Relaxed structures from a DFT study of InCl3 adsorbed on bare monoclinic ZrO2(-111)

They can include metastable forms and reference structures, such as a clean host or a free molecule. Learned potentials proposed many of the starting structures, and made any amorphous part.

A slab (Cl3InO72Zr36), relaxed in r2SCAN+rVV10 with the first 36 atoms held:
112
Lattice="11.9703 0 0 -4.9808 11.1149 0 0 0 30" pbc="T T F"
O 8.003 3.232 5
O 2.352 6.937 5
O -3.298 10.642 5
O 10.682 0.442 5.446
O 5.032 4.147 5.446
O -0.619 7.852 5.446
O 4.436 0.532 5.537
O -1.214 4.237 5.537
O 5.106 7.942 5.537
O 8.232 0.659 5.926
Zr 9.528 2.347 5.899
O 2.582 4.364 5.926
Zr 3.877 6.052 5.899
O -3.069 8.069 5.926
Zr -1.773 9.757 5.899
O 1.8 2.027 6.142
O 8.12 5.732 6.142
O 2.47 9.437 6.142
Zr 3.832 2.599 6.155
Zr -1.819 6.304 6.155
Zr 4.501 10.009 6.155
Zr 6.307 0.128 6.431
Zr 0.589 0.353 6.428
Zr 0.657 3.833 6.431
Zr 6.909 4.058 6.428
Zr 6.976 7.538 6.431
Zr 1.258 7.763 6.428
O 5.876 2.143 6.948
O 0.226 5.848 6.948
O 6.546 9.553 6.948
O -0.562 2.257 7.149
O 5.758 5.962 7.149
O 0.108 9.667 7.149
O 8.593 3.098 7.498
O 2.943 6.803 7.498
O -2.708 10.508 7.498
O 3.775 2.948 8.135
O -1.877 6.67 8.138
O 4.444 10.376 8.141
O 6.698 0.215 8.515
O 1.045 3.913 8.507
O 7.364 7.631 8.516
O 0.244 0.305 8.738
O 6.56 4.005 8.736
O 0.913 7.721 8.741
Zr -0.112 5.778 9.043
Zr 5.546 2.061 9.05
Zr 6.207 9.485 9.073
O 4.247 0.471 9.205
O -1.4 4.177 9.19
O 4.919 7.881 9.193
Zr -0.286 2.292 9.283
Zr 6.047 6.002 9.284
Zr 0.397 9.712 9.301
Zr 8.613 3.614 9.506
Zr 2.967 7.318 9.518
Zr -2.684 10.986 9.507
O 9.746 1.729 9.614
O 4.089 5.425 9.588
O -1.556 9.132 9.604
Zr 2.81 3.849 9.736
Zr 8.468 0.117 9.781
Zr -2.863 7.545 9.773
O 1.784 1.876 10.071
O 8.098 5.602 10.059
O 2.447 9.307 10.087
O 7.303 1.976 10.305
O 1.643 5.681 10.286
O -3.996 9.397 10.319
O 4.568 2.945 10.659
O -1.096 6.633 10.662
O 5.215 10.336 10.676
O -0.219 2.839 11.313
O 6.059 6.501 11.3
O 0.427 10.249 11.32
O 8.925 3.663 11.632
O 3.26 7.32 11.634
O -2.4 11.07 11.677
O 2.46 3.75 11.832
O 8.137 0.062 11.907
O -3.212 7.464 11.871
Zr 1.508 1.796 12.246
Zr 7.68 2.08 12.38
Zr 7.749 5.569 12.372
Zr 2.04 5.754 12.37
Zr 2.1 9.239 12.373
Zr -3.6 9.487 12.454
O 0.185 0.212 12.552
Zr 4.522 3.32 12.64
O 6.553 3.881 12.627
Zr -1.12 6.992 12.637
O 0.91 7.551 12.639
Zr 5.168 10.694 12.725
Zr -1.246 3.573 12.85
O 5.767 1.548 12.925
O 0.139 5.188 12.92
Zr 5.127 7.259 12.9
O 6.432 8.948 12.851
Zr -0.504 10.955 12.952
O -1.607 8.984 13.109
O 3.304 1.797 13.322
O 9.564 1.77 13.259
O -2.332 5.429 13.339
O 3.911 5.353 13.259
O 3.963 9.098 13.325
O 6.659 6.375 13.798
O 1.021 10.063 13.815
O 0.34 2.567 13.871
Cl -3.007 10.585 15.02
In 0.317 1.248 15.431
Cl 5.423 10.861 15.453
Cl 0.671 2.353 17.436

A slab (Cl3InO72Zr36), relaxed in r2SCAN+rVV10 with the first 36 atoms held:
112
Lattice="11.9703 0 0 -4.9808 11.1149 0 0 0 30" pbc="T T F"
O 8.003 3.232 5
O 2.352 6.937 5
O -3.298 10.642 5
O 10.682 0.442 5.446
O 5.032 4.147 5.446
O -0.619 7.852 5.446
O 4.436 0.532 5.537
O -1.214 4.237 5.537
O 5.106 7.942 5.537
O 8.232 0.659 5.926
Zr 9.528 2.347 5.899
O 2.582 4.364 5.926
Zr 3.877 6.052 5.899
O -3.069 8.069 5.926
Zr -1.773 9.757 5.899
O 1.8 2.027 6.142
O 8.12 5.732 6.142
O 2.47 9.437 6.142
Zr 3.832 2.599 6.155
Zr -1.819 6.304 6.155
Zr 4.501 10.009 6.155
Zr 6.307 0.128 6.431
Zr 0.589 0.353 6.428
Zr 0.657 3.833 6.431
Zr 6.909 4.058 6.428
Zr 6.976 7.538 6.431
Zr 1.258 7.763 6.428
O 5.876 2.143 6.948
O 0.226 5.848 6.948
O 6.546 9.553 6.948
O -0.562 2.257 7.149
O 5.758 5.962 7.149
O 0.108 9.667 7.149
O 8.593 3.098 7.498
O 2.943 6.803 7.498
O -2.708 10.508 7.498
O 3.771 2.953 8.133
O -1.883 6.664 8.137
O 4.448 10.367 8.133
O 6.691 0.21 8.513
O 1.036 3.916 8.507
O 7.37 7.632 8.517
O 0.24 0.297 8.734
O 6.565 4.009 8.737
O 0.91 7.719 8.732
Zr 5.534 2.069 9.047
Zr -0.106 5.779 9.049
Zr 6.22 9.474 9.06
O 4.258 0.465 9.224
O -1.399 4.171 9.221
O 4.921 7.876 9.184
Zr -0.291 2.284 9.275
Zr 6.054 6.005 9.284
Zr 0.394 9.701 9.306
Zr 8.614 3.603 9.515
Zr 2.964 7.303 9.521
Zr -2.679 10.993 9.51
O 9.735 1.709 9.6
O 4.106 5.431 9.601
O -1.561 9.144 9.595
Zr 8.444 0.114 9.748
Zr 2.796 3.871 9.74
Zr -2.859 7.554 9.783
O 1.777 1.886 10.048
O 8.114 5.588 10.078
O 2.45 9.29 10.074
O 7.288 1.976 10.306
O 1.652 5.697 10.287
O -3.978 9.413 10.325
O 4.553 2.951 10.644
O -1.092 6.682 10.636
O 5.18 10.293 10.65
O -0.255 2.756 11.314
O 6.115 6.576 11.284
O 0.425 10.144 11.357
O 2.66 0.043 11.714
O 8.927 3.605 11.656
O 3.243 7.332 11.671
O 2.447 3.754 11.82
O 8.1 0.039 11.857
O -3.198 7.474 11.885
Zr 1.458 1.785 12.209
O 0.161 0.216 12.316
Zr 7.651 2.037 12.382
Zr 7.771 5.566 12.376
Zr 2.14 9.189 12.357
Zr 2.051 5.741 12.464
Zr -3.575 9.524 12.482
Zr 4.543 3.365 12.61
O 6.574 3.864 12.631
Zr -1.114 6.959 12.617
Zr 5.183 10.726 12.619
O 0.064 5.139 12.664
O 0.922 7.51 12.722
O 5.681 1.524 12.888
Zr -1.239 3.551 12.859
Zr 5.172 7.283 12.887
O 6.481 9.005 12.941
Zr -0.468 10.837 13.017
O 4.082 5.353 13.097
O -1.569 8.964 13.098
O 9.542 1.648 13.269
O 4.012 9.144 13.324
O -2.332 5.409 13.358
O 3.191 2.087 13.612
O 0.347 2.581 13.847
O 6.686 6.381 13.792
O 1.088 10.028 13.84
Cl -3.066 10.798 14.791
Cl 1.922 5.125 15.14
In 1.891 2.607 15.216
Cl 2.197 2.189 17.454
